crystal & space group & case & functional & remark & result \\
\hline
Ti3B2O & C2/m & - & LDA & - & mean density of states in a window of roughly ±0.4 eV centred on E_F 0.301 states/eV per atom \\
Ta3W13 & Amm2 & at p = 7.5 GPa & r2SCAN & - & mean density of states in a window of roughly ±0.4 eV centred on E_F 0.361 states/eV per atom \\
LuSe5 & Cmcm & at the lattice parameters of ScSe5 & v2-sregTM & - & mean density of states in a window of roughly ±0.4 eV centred on E_F 0.351 states/eV per atom \\
SrPtSn & P2_13 & - & r2SCAN+rVV10 & - & mean density of states in a window of roughly ±0.4 eV centred on E_F 0.350 states/eV per atom \\
PdPt3Si4 & P-1 & -4.5% strain along [100], no Poisson relaxation & r2SCAN & - & mean density of states in a window of roughly ±0.4 eV centred on E_F 0.227 states/eV per atom; E_strain 29.87 meV/atom; stress along the uniaxial loading direction (positive for tension) -15.21 GPa \\
NbW2MoS8 & P3m1 & +2.4% strain applied along the [1-100] axis & GFN1-xTB (tight binding) & doubtful: it relaxed to a cell whose proportions differ from the given one's by over 8% & mean density of states in a window of roughly ±0.4 eV centred on E_F 0.264 states/eV per atom; E_strain 4.576 meV/atom; stress along the uniaxial loading direction (positive for tension) 3.475 GPa \\
MnWB & P4/mbm & - & r2SCAN & - & mean density of states in a window of roughly ±0.4 eV centred on E_F 0.566 states/eV per atom; near-E_F spin polarization 18.80 % \\
IrPb & Cmcm & - & SCAN & - & mean density of states in a window of roughly ±0.4 eV centred on E_F 0.559 states/eV per atom \\
Au12Zn3Cu & Im-3m & +2.4% biaxial strain in the (001) plane & OFR2 & doubtful: the k-mesh, or the interpolation on it, may be too coarse & mean density of states in a window of roughly ±0.4 eV centred on E_F 0.322 states/eV per atom \\
Ti3VAl2N2 & P-3m1 & - & N12 & - & mean density of states in a window of roughly ±0.4 eV centred on E_F 0.514 states/eV per atom \\
zeta phase FeZn13 & - & - & PBEsol+SOC & - & mean density of states in a window of roughly ±0.4 eV centred on E_F 0.285 states/eV per atom \\
SnCd5S2Se4 & C2/m & at the lattice parameters of SnGe5S2Se4 & PBEsol & - & mean density of states in a window of roughly ±0.4 eV centred on E_F 0.103 states/eV per atom \\
ZrNbW4Cr2N4 & I4mm & -2.4% strain applied along the [001] axis & PBEsol & - & mean density of states in a window of roughly ±0.4 eV centred on E_F 0.364 states/eV per atom; E_strain 11.18 meV/atom; stress along the uniaxial loading direction (positive for tension) -12.64 GPa \\
MnFePtCo & Imm2 & -2.4% strain applied along the [100] axis & HSE06 & doubtful: it relaxed to a cell whose proportions differ from the given one's by over 8% & mean density of states in a window of roughly ±0.4 eV centred on E_F 0.349 states/eV per atom; highest spin magnetic moment among all atomic sites 4.256 μB; stress along the uniaxial loading direction (positive for tension) -4.129 GPa \\
MnFeCoNi & Pmmm & - & WC & - & mean density of states in a window of roughly ±0.4 eV centred on E_F 1.256 states/eV per atom; highest spin magnetic moment among all atomic sites 2.461 μB \\
Si3C2Sn & P3m1 & +0.75% biaxial strain parallel to (0001) & LDA & - & mean density of states in a window of roughly ±0.4 eV centred on E_F 0.122 states/eV per atom \\